{"compound": "rhombohedral Fe6CoGe", "space_group": "R-3m, rhombohedral", "method": "r2SCAN meta-GGA", "site moments (Co) [μB]": 2.04, "site moments (Ge) [μB]": -0.07}